Calculated properties

At the r²SCAN level, a S–Al defect pair (S_{O}–Al_{Hf}) in monoclinic hafnium dioxide (P2₁/c) (remark: a level of Al_Hf–S_O may be missing) shows a binding energy (positive if they attract) (Al_Hf(-1) + S_O(+4) → Al_Hf–S_O(+3)) of 3.91 eV and a binding energy (positive if they attract) (Al_Hf(-1) + S_O(0) → Al_Hf–S_O(-1)) of 1.36 eV.